Simulation summary

formula	symmetry	method	bulk modulus [GPa]
anti-Ruddlesden–Popper Ba4As2O	I4/mmm	r2SCAN	42
Cd4Te3Se	Pmm2	r2SCAN	43
tetragonal Fe₅Ir₇	I4̄m2, No. 119	r2SCAN	260
BaZnOTe	P3m1	r2SCAN	47